First-principles data

rVV10 gives carbon diselenide (R$\bar{3}$c) a calculated minimum vertical band gap of 1.960 eV.